{"formula": "Sm4O4Se3", "sg": "#38", "xc": "DFT (r2SCAN)", "E_form [eV atom⁻¹]": -3.07}
{"formula": "PdPtAuIn", "sg": "#47", "xc": "DFT (r2SCAN)", "hyperbolic spectral bandwidth Δ(ħω) [eV]": 0.00}
{"formula": "Li3ScTi2S6", "sg": "#2", "xc": "hybrid DFT (HSE06)", "largest sphere-integrated Ti moment magnitude [μB]": 0.79}
{"formula": "BiInO3(100) (Pna21) contacted by YSi2(001) (I41/amd)", "xc": "r2SCAN+rVV10 with HSE06 band edges", "remark": "this method failed a lab check: a barrier's change between two metals on one substrate", "barrier height Φ_Bn [eV]": 1.28}
{"formula": "Ti3V2Ga3", "sg": "#71", "xc": "r2SCAN + SOC", "MAE per unit volume [MJ/m³]": 0.059, "magnetocrystalline anisotropy (MCA) [meV per magnetic atom]": 0.022}
{"formula": "CaBi2O4", "sg": "#12", "case": "Gd substitutional on Ca (GdCa), growth conditions giving the lowest defect formation energy", "xc": "r2SCAN with HSE06 band edges", "remark": "further charges may be stable", "ΔH_f (E_F = E_VBM + E_g/2) [eV]": -0.12}
{"formula": "Y3Al2Ge2", "sg": "Immm", "xc": "DFT (r2SCAN)", "maximum ρλ over the transport axes [×10⁻¹⁶ Ω m²]": 101}
{"formula": "CoPt4", "sg": "#87", "xc": "r2SCAN + SOC", "cobalt orbital moment m_orb for S ∥ c [μB]": 0.059, "platinum orbital moment m_orb for S ∥ c [μB]": 0.082, "orbital magnetic moment of cobalt with spins along [110] [μB]": 0.043, "orbital magnetic moment of platinum with spins along [110] [μB]": 0.085}